| Crystal | Theory | ΔE vs. initial structure [eV] |
|---|---|---|
| Si: the Si(001) surface with 4 N and 2 H added, structure 855571 | PBEsol | -4.15 |